crystal, space group, system, method, remark, result
bare TiN(100), -, "ordered monolayer of the amine C4H11N (R-NH2 → RNH2*, R = butyl), 3.74 molecules per nm², 1 per cell", rev-vdW-DF2, -, tail gauche bond count 0 per cell; average number of bonds to the surface 1 per molecule; bond length between the molecule's anchoring N atom and the substrate Ti 2.36 Å
Ru-site Sn in amorphous Ru₈₀P₂₀, -, average over sites, r2SCAN, this method missed its lab check; a learned potential made the glass; some hops end in hardly any well; only 2 sites gave a value; sites were chosen for an easy hop of the host's atom, activation energy offset from ruthenium self-diffusion by vacancy hopping (migration energy difference minus vacancy binding energy) -0.65 eV
the reaction ZrCl* + H* → Zr* + HCl* on Al-terminated D023-ZrAl3(110), -, -, rev-vdW-DF2, this method missed its lab check; a lower minimum lies just before the saddle; no saddle was found on the path; the top lies below the separated reactants or products, peak energy of the proposed reaction pathway with respect to the separately adsorbed reactants 2.59 eV
2H-AlN, -, "C–Ge defect pair (CN–GeAl), charge -1, spin 1/2, about Cs symmetry, nucleus: Al with 4 N at 1.88 to 1.90 Å, 5.23 Å from the atom with the most spin, mean of 2 alike", DD-PBE0 on HSE06 geometries, this charge is never the stable one; the isotropic part lacks core polarization, isotropic ²⁷Al HFCC 11.6 MHz; ²⁷Al anisotropic hyperfine constant b (A∥ = a + 2b) 0.43 MHz
amorphous-phase In₂O₃, -, "O atom (bonded to 3 In; 3.48 Å from the defect) at an O vacancy (charge +2; the missing O was bonded to 3 In; nearest metals In at 2.0 Å, In at 2.1 Å, In at 2.2 Å, In at 3.4 Å and In at 3.6 Å)", HSE06 on r2SCAN geometries, such values missed their lab check; a learned potential made the glass, electric quadrupole coupling constant C_Q of the O-17 nucleus 5.82 MHz
pristine rutile GeO₂(110) after substitution of 2 F for each of 8.4 O/nm², -, "reaction O(surface) + 2 HF(g) → 2 F(surface) + H2O(g), 1.07 nm^2 surface supercell", HSE06//r2SCAN+rVV10, not checked against measurements; sensitive to the slab's thickness, mean differential reaction energy over the range from zero to this coverage -0.80 eV; mean differential reaction energy over the coverage step from 5.6 per nm² to this coverage -0.48 eV
"H₂O adsorbate on RhSi(011) in the MnP structure type (axis setting b < a < c), Si-terminated and precovered with 12.6 Si atoms per nm²", -, cell cross-section 1.58 nm^2, r2SCAN+rVV10//rev-vdW-DF2, "the same calculation in rev-vdW-DF2 missed its lab check on clean surfaces; the surface itself rearranges; the layer rearranges into a higher form than its reference, and a lower one may exist; the search may have missed a lower arrangement of the layer", E_ad (negative = bound) -0.61 eV; coverage-induced change in adsorption energy from the clean surface (positive if weaker) 0.16 eV
Ti₂AlC, P6₃/mmc, Ga replacing C (GaC), r2SCAN, not checked against measurements, dissolution energy of Ga with bulk Ga and diamond as reference states 5.07 eV